Simulation summary

| Compound | Symmetry | Functional | Result |
|---|---|---|---|
| monoclinic Ca3Ni4Ga2 | C2/m, No. 12 | r²SCAN | average atomic basin volume of calcium from Bader analysis 14.6 Å3; average atomic basin volume of nickel from Bader analysis 20.0 Å3; average atomic basin volume of gallium from Bader analysis 21.2 Å3 |
| tetragonal La2In8Al | P4/mmm, No. 123 | r²SCAN | average atomic basin volume of lanthanum from Bader analysis 23.9 Å3; average atomic basin volume of indium from Bader analysis 28.6 Å3; average atomic basin volume of aluminum from Bader analysis 15.8 Å3 |
| orthorhombic Pd4Cu3Au | Pmma, No. 51 | r²SCAN | average atomic basin volume of palladium from Bader analysis 15.5 Å3; average atomic basin volume of copper from Bader analysis 11.3 Å3; average atomic basin volume of gold from Bader analysis 16.9 Å3 |
| monoclinic Rb2Cu2ThS4 | C2/m, No. 12 | r²SCAN | average atomic basin volume of rubidium from Bader analysis 27.5 Å3; average atomic basin volume of copper from Bader analysis 13.6 Å3; average atomic basin volume of thorium from Bader analysis 20.4 Å3; average atomic basin volume of sulfur from Bader analysis 29.3 Å3 |
| Li3Ba2TaN4 | C2/c | r²SCAN | average atomic basin volume of lithium from Bader analysis 3.4 Å3; average atomic basin volume of barium from Bader analysis 25.3 Å3; average atomic basin volume of tantalum from Bader analysis 12.1 Å3; average atomic basin volume of nitrogen from Bader analysis 20.3 Å3 |
| monoclinic Hf4Ti2C3P3 | C2/c, No. 15 | r²SCAN | average atomic basin volume of hafnium from Bader analysis 12.0 Å3; average atomic basin volume of titanium from Bader analysis 9.1 Å3; average atomic basin volume of carbon from Bader analysis 14.6 Å3; average atomic basin volume of phosphorus from Bader analysis 20.8 Å3 |
| rhombohedral Mg3Cu8Ge | R3m, No. 160 | r²SCAN | average atomic basin volume of magnesium from Bader analysis 6.0 Å3; average atomic basin volume of copper from Bader analysis 15.9 Å3; average atomic basin volume of germanium from Bader analysis 20.4 Å3 |
| orthorhombic ordered Rb0.5Li0.5Cl | Cmcm, No. 63 | r2SCAN+rVV10 | average atomic basin volume of rubidium from Bader analysis 27.3 Å3; average atomic basin volume of lithium from Bader analysis 3.6 Å3; average atomic basin volume of chlorine from Bader analysis 36.6 Å3 |
| Sm2Cu2In | P4/mbm | r²SCAN | average atomic basin volume of samarium from Bader analysis 19.9 Å3; average atomic basin volume of copper from Bader analysis 20.5 Å3; average atomic basin volume of indium from Bader analysis 29.4 Å3 |
| orthorhombic Ta2Ru3Pd3 | Pmmm, No. 47 | r²SCAN | average atomic basin volume of tantalum from Bader analysis 12.6 Å3; average atomic basin volume of ruthenium from Bader analysis 15.6 Å3; average atomic basin volume of palladium from Bader analysis 15.4 Å3 |
| tetragonal MgMn2Pt3 | P4/mmm, No. 123 | r²SCAN | average atomic basin volume of magnesium from Bader analysis 5.1 Å3; average atomic basin volume of manganese from Bader analysis 10.2 Å3; average atomic basin volume of platinum from Bader analysis 21.4 Å3 |
| hexagonal Ca4Al5 | P63/mmc, No. 194 | r²SCAN | average atomic basin volume of calcium from Bader analysis 17.2 Å3; average atomic basin volume of aluminum from Bader analysis 31.7 Å3 |
| LaBiRu2O7 | Imma | r²SCAN | average atomic basin volume of lanthanum from Bader analysis 17.4 Å3; average atomic basin volume of bismuth from Bader analysis 16.8 Å3; average atomic basin volume of ruthenium from Bader analysis 11.2 Å3; average atomic basin volume of oxygen from Bader analysis 12.1 Å3 |
| CaMg30VO32 | P4/mmm | r2SCAN+U | average atomic basin volume of calcium from Bader analysis 9.8 Å3; average atomic basin volume of magnesium from Bader analysis 4.5 Å3; average atomic basin volume of vanadium from Bader analysis 9.4 Å3; average atomic basin volume of oxygen from Bader analysis 14.1 Å3 |
| Zr3Ir2PdZnAl2 | Amm2 | r²SCAN | average atomic basin volume of zirconium from Bader analysis 13.6 Å3; average atomic basin volume of iridium from Bader analysis 27.7 Å3; average atomic basin volume of palladium from Bader analysis 26.1 Å3; average atomic basin volume of zinc from Bader analysis 15.1 Å3; average atomic basin volume of aluminum from Bader analysis 9.1 Å3 |
| trigonal Sr5Nb4O15 | P-3c1, No. 165 | r²SCAN | average atomic basin volume of strontium from Bader analysis 16.1 Å3; average atomic basin volume of niobium from Bader analysis 9.1 Å3; average atomic basin volume of oxygen from Bader analysis 13.5 Å3 |
| monoclinic ordered Y2BiTe0.5Se0.5 | P2/m, No. 10 | r2SCAN+rVV10 | average atomic basin volume of yttrium from Bader analysis 17.1 Å3; average atomic basin volume of bismuth from Bader analysis 42.9 Å3; average atomic basin volume of tellurium from Bader analysis 40.5 Å3; average atomic basin volume of selenium from Bader analysis 34.8 Å3 |
| C5H11N3S | P21/c | r2SCAN+rVV10 | average atomic basin volume of carbon from Bader analysis 8.8 Å3; average atomic basin volume of hydrogen from Bader analysis 5.8 Å3; average atomic basin volume of nitrogen from Bader analysis 13.2 Å3; average atomic basin volume of sulfur from Bader analysis 31.0 Å3 |
| orthorhombic Ba3La3Cu6O14 | Fmm2, No. 42 | r²SCAN | average atomic basin volume of barium from Bader analysis 22.1 Å3; average atomic basin volume of lanthanum from Bader analysis 17.6 Å3; average atomic basin volume of copper from Bader analysis 10.7 Å3; average atomic basin volume of oxygen from Bader analysis 12.2 Å3 |
| tetragonal ScZrZnAl | P4mm, No. 99 | r²SCAN | average atomic basin volume of scandium from Bader analysis 12.2 Å3; average atomic basin volume of zirconium from Bader analysis 17.7 Å3; average atomic basin volume of zinc from Bader analysis 21.3 Å3; average atomic basin volume of aluminum from Bader analysis 23.7 Å3 |
| BaPt5Si2 | Immm | r²SCAN | average atomic basin volume of barium from Bader analysis 22.4 Å3; average atomic basin volume of platinum from Bader analysis 20.1 Å3; average atomic basin volume of silicon from Bader analysis 9.6 Å3 |
| CeZnN2 | R-3m | r²SCAN | average atomic basin volume of cerium from Bader analysis 16.9 Å3; average atomic basin volume of zinc from Bader analysis 18.9 Å3; average atomic basin volume of nitrogen from Bader analysis 16.0 Å3 |
| orthorhombic Tb3Cu4Si4 | Immm, No. 71 | r²SCAN | average atomic basin volume of terbium from Bader analysis 16.2 Å3; average atomic basin volume of copper from Bader analysis 14.3 Å3; average atomic basin volume of silicon from Bader analysis 19.7 Å3 |
| tetragonal BaCu2As2 | P4/mmm, No. 123 | r²SCAN | average atomic basin volume of barium from Bader analysis 25.8 Å3; average atomic basin volume of copper from Bader analysis 14.8 Å3; average atomic basin volume of arsenic from Bader analysis 24.7 Å3 |
| RbTe3O6F | R-3 | r²SCAN | average atomic basin volume of rubidium from Bader analysis 25.9 Å3; average atomic basin volume of tellurium from Bader analysis 18.4 Å3; average atomic basin volume of oxygen from Bader analysis 16.0 Å3; average atomic basin volume of fluorine from Bader analysis 13.8 Å3 |
| tetragonal LaAgGa3 | I4mm, No. 107 | r²SCAN | average atomic basin volume of lanthanum from Bader analysis 23.3 Å3; average atomic basin volume of silver from Bader analysis 22.5 Å3; average atomic basin volume of gallium from Bader analysis 19.2 Å3 |
| triclinic sodium orthogermanate (Na4GeO4) | P-1, No. 2 | r²SCAN | average atomic basin volume of sodium from Bader analysis 8.9 Å3; average atomic basin volume of germanium from Bader analysis 8.5 Å3; average atomic basin volume of oxygen from Bader analysis 19.2 Å3 |
| Li4CeY3S8 | R-3m | r²SCAN | average atomic basin volume of lithium from Bader analysis 4.0 Å3; average atomic basin volume of cerium from Bader analysis 19.4 Å3; average atomic basin volume of yttrium from Bader analysis 14.3 Å3; average atomic basin volume of sulfur from Bader analysis 32.2 Å3 |
| monoclinic Pd3Cu2Ga4 | C2/m, No. 12 | r²SCAN | average atomic basin volume of palladium from Bader analysis 17.1 Å3; average atomic basin volume of copper from Bader analysis 12.1 Å3; average atomic basin volume of gallium from Bader analysis 13.0 Å3 |
| tetragonal MoPt6Al | P4/mmm, No. 123 | r²SCAN | average atomic basin volume of molybdenum from Bader analysis 12.2 Å3; average atomic basin volume of platinum from Bader analysis 17.1 Å3; average atomic basin volume of aluminum from Bader analysis 5.6 Å3 |
| cubic HfFe4Au | F-43m, No. 216 | r²SCAN | average atomic basin volume of hafnium from Bader analysis 13.2 Å3; average atomic basin volume of iron from Bader analysis 12.5 Å3; average atomic basin volume of gold from Bader analysis 20.4 Å3 |
| monoclinic In2GeS4 | C2/m, No. 12 | r²SCAN | average atomic basin volume of indium from Bader analysis 15.5 Å3; average atomic basin volume of germanium from Bader analysis 16.9 Å3; average atomic basin volume of sulfur from Bader analysis 27.1 Å3 |